{"formula": "PtK2Te2", "sg": "Immm", "xc": "HSE06", "calculated minimum direct band gap [eV]": 2.165}
{"formula": "CFC-12 (CCl2F2)", "sg": "Fdd2", "case": "under 1.5 GPa", "xc": "DD-r2SCANH", "calculated minimum direct band gap [eV]": 9.925}
{"formula": "Zr2S3Se", "sg": "P-3m1", "xc": "HSE06+D3(BJ)", "ΔEf [eV per atom]": -1.78}
{"formula": "ZrLiSe2", "sg": "P-3m1", "xc": "WC", "density of states within about 0.2 eV of the Fermi energy [states/eV per atom]": 0.418, "average vF [10⁵ m/s]": 5.051}